We ran LAK on r2SCAN geometries on a Ga atom (bonded to 5 O; 3.97 Å from the defect) at an O vacancy (charge 0; the missing O was bonded to 3 In and 1 Zn; nearest metals In at 1.8 Å, In at 2.0 Å, Zn at 2.1 Å, In at 2.6 Å and Ga at 3.3 Å) in amorphous indium gallium zinc oxide with an atomic ratio of In:Ga:Zn = 2:1:1 (remark: such values missed their lab check; a learned potential made the glass) and found that its ⁷¹Ga QCC (C_Q) is -14.1 MHz.
When a Ga atom (bonded to 4 O at 1.81 to 1.90 Å) in amorphous In-Ga oxide (In:Ga = 1:1) (defect-free, quenched sample 2) is calculated with HSE06 on r2SCAN geometries (remark: such values missed their lab check; a learned potential made the glass; the sign means little, as η is near 1), the ⁷¹Ga QCC (C_Q) is 27.6 MHz.
We ran HSE06 on r2SCAN geometries on a Ga atom (bonded to 5 O; 3.73 Å from the defect) at an O vacancy holding one H (charge -1; as H on metal; the missing O was bonded to 1 In and 2 Zn; nearest metals Zn at 1.6 Å, Zn at 1.9 Å, In at 2.0 Å, Zn at 3.0 Å and Zn at 3.1 Å) in amorphous In-Ga-Zn oxide (In:Ga:Zn = 1:1:2) (remark: such values missed their lab check; a learned potential made the glass; it may ionize in a larger cell; metals trap two of the electrons, and in HSE06 such forms are almost never as stable as charge +1) and found that its ⁷¹Ga QCC (C_Q) is -29.1 MHz.
We ran HSE06 on r2SCAN geometries on a Ga atom (bonded to 4 O; to 5 O without the defect; 2.17 Å from the defect) at an O vacancy holding one H (charge +1; as H on metal; the missing O was bonded to 3 Ga; nearest metals Ga at 1.9 Å, Ga at 2.2 Å, Ga at 2.3 Å, Ga at 3.3 Å and Ga at 3.7 Å) in non-crystalline Ga$_2$O$_3$ (remark: such values missed their lab check; a learned potential made the glass) and found that its ⁷¹Ga QCC (C_Q) is 24.0 MHz.
We ran r2SCAN on a Ga atom (bonded to 5 O; 3.35 Å from the defect) at interstitial H (charge +1; as a hydroxyl; nearest metals In at 2.5 Å, In at 2.7 Å, Ga at 2.7 Å, Ga at 2.9 Å and In at 3.1 Å) in non-crystalline InGaZnO$_4$ (remark: such values missed their lab check; a learned potential made the glass) and found that its ⁷¹Ga QCC (C_Q) is 20.4 MHz and its asymmetry η$_Q$ of the quadrupole coupling tensor is 0.33.
When a Ga atom (bonded to 4 O at 1.85 to 1.89 Å) in amorphous indium gallium zinc oxide with an atomic ratio of In:Ga:Zn = 1:4:1 (defect-free, quenched sample 2) is calculated with HSE06 on r2SCAN geometries (remark: such values missed their lab check; a learned potential made the glass), the ⁷¹Ga QCC (C_Q) is -8.2 MHz.
When a Ga atom (neighbours O at 1.81, 1.84 and 1.85 Å; H at 1.74 Å; nearest metal In at 3.04 Å; 1.74 Å from the defect) at an O vacancy holding one H (charge +1; as H on metal; the missing O was bonded to 1 In and 2 Ga; nearest metals Ga at 1.9 Å, In at 2.0 Å, Ga at 2.9 Å, In at 3.1 Å and Zn at 3.3 Å) in amorphous indium gallium zinc oxide with an atomic ratio of In:Ga:Zn = 1:2:1 is calculated with r2SCAN (remark: such values missed their lab check; a learned potential made the glass; includes a lasting rearrangement of the glass), the ⁷¹Ga QCC (C_Q) is 28.7 MHz and the asymmetry η$_Q$ of the quadrupole coupling tensor is 0.52.
We ran HSE06 on r2SCAN geometries on a Ga atom (with a share of the trapped electrons; neighbours O at 1.88, 1.92 and 1.96 Å; nearest metal In at 2.78 Å; 1.61 Å from the defect) at an O vacancy (charge 0; the missing O was bonded to 2 In and 1 Ga; nearest metals Ga at 1.6 Å, In at 2.0 Å, In at 2.6 Å, In at 2.9 Å and In at 3.7 Å) in amorphous indium gallium oxide with an atomic In:Ga ratio of 3:1 (remark: such values missed their lab check; a learned potential made the glass) and found that its ⁷¹Ga QCC (C_Q) is -22.8 MHz and its asymmetry η$_Q$ of the quadrupole coupling tensor is 0.49.
When a Ga atom (with a share of the trapped electrons; neighbours O at 1.85, 1.98, 2.03 and 2.05 Å; nearest metal Ga at 2.55 Å; 2.21 Å from the defect) at an O vacancy holding one H (charge -1; as H on metal; the missing O was bonded to 3 Ga; nearest metals Ga at 2.1 Å, Ga at 2.2 Å, Ga at 2.3 Å, Ga at 3.1 Å and Ga at 3.7 Å) in amorphous In-Ga oxide (In:Ga = 1:5) is calculated with HSE06 on r2SCAN geometries (remark: such values missed their lab check; a learned potential made the glass; metals trap two of the electrons, and in HSE06 such forms are almost never as stable as charge +1; includes a lasting rearrangement of the glass), the ⁷¹Ga QCC (C_Q) is -24.8 MHz and the asymmetry η$_Q$ of the quadrupole coupling tensor is 0.45.
We ran HSE06 on r2SCAN geometries on a Ga atom (bonded to 4 O; 3.44 Å from the defect) at interstitial H (charge -1; as a hydroxyl; nearest metals Zn at 2.4 Å, Zn at 2.4 Å, Ga at 3.1 Å, In at 3.4 Å and Ga at 3.4 Å) in amorphous In-Ga-Zn oxide (In:Ga:Zn = 1:1:4) (remark: such values missed their lab check; a learned potential made the glass; metals trap two of the electrons, and in HSE06 such forms are almost never as stable as charge +1) and found that its ⁷¹Ga QCC (C_Q) is 26.5 MHz.
We ran HSE06 on r2SCAN geometries on a Ga atom (bonded to 4 O; 3.00 Å from the defect) at an O vacancy holding one H (charge +1; as H on metal; the missing O was bonded to 4 Zn; nearest metals Zn at 1.8 Å, Zn at 2.0 Å, Zn at 2.5 Å, Zn at 3.0 Å and Ga at 3.0 Å) in amorphous gallium zinc oxide with an atomic Ga:Zn ratio of 1:2 (remark: such values missed their lab check; a learned potential made the glass) and found that its ⁷¹Ga QCC (C_Q) is -15.2 MHz.
When a Ga atom (bonded to 4 O; 3.16 Å from the defect) at an O vacancy holding one H (charge -1; as H on metal; the missing O was bonded to 1 Ga and 3 Zn; nearest metals Ga at 1.6 Å, Zn at 1.6 Å, Ga at 2.0 Å, Ga at 3.2 Å and Ga at 3.3 Å) in amorphous indium gallium zinc oxide with an atomic ratio of In:Ga:Zn = 1:3:2 is calculated with r2SCAN (remark: such values missed their lab check; a learned potential made the glass; it may ionize in a larger cell; metals trap two of the electrons, and in HSE06 such forms are almost never as stable as charge +1; the sign means little, as η is near 1), the ⁷¹Ga QCC (C_Q) is -9.8 MHz and the asymmetry η$_Q$ of the quadrupole coupling tensor is 0.91.
When a Ga atom (bonded to 4 O at 1.83 to 1.91 Å) (the higher in coupling of 2 such) in amorphous gallium zinc oxide with an atomic Ga:Zn ratio of 2:1 (defect-free, quenched sample 2) is calculated with LAK on r2SCAN geometries (remark: such values missed their lab check; a learned potential made the glass), the ⁷¹Ga QCC (C_Q) is -14.5 MHz.
When a Ga atom (bonded to 4 O; 2.58 Å from the defect) at interstitial H (charge -1; as a hydroxyl; nearest metals Ga at 2.6 Å, In at 2.6 Å, Ga at 2.6 Å, In at 2.7 Å and Ga at 3.1 Å) in amorphous indium gallium zinc oxide with an atomic ratio of In:Ga:Zn = 2:2:1 is calculated with HSE06 on r2SCAN geometries (remark: such values missed their lab check; a learned potential made the glass; it may ionize in a larger cell; metals trap two of the electrons, and in HSE06 such forms are almost never as stable as charge +1), the ⁷¹Ga QCC (C_Q) is -32.9 MHz.